Q: What does transition-state theory on rev-vdW-DF2//r2SCAN+rVV10 (no better than guessing on published processes) give for the initial uptake of SnCl4 with no inhibitor on bare Si(100), with buckled dimers (p(2×2)) versus methylated amorphous SiO2 (a model of SiOCH), with 2.8 Si-CH3 and 1.4 OH per nm² (precursor at 10 Pa) (remark: this method missed its lab check on sticking probabilities; first steps on ideal surfaces, not a film's selectivity; one patch of a glass that a learned potential made; the slab may have a lower form; this approach missed its lab check on selectivity; uptake on bare Si may be too high)?
A: The base-10 logarithm of the relative uptake rate on bare silicon versus SiOCH at 250 °C is 6.8, the base-10 logarithm of the relative uptake rate on bare silicon versus SiOCH at 400 °C is 6.2 and the base-10 logarithm of the relative uptake rate on bare silicon versus SiOCH at 550 °C is 5.8.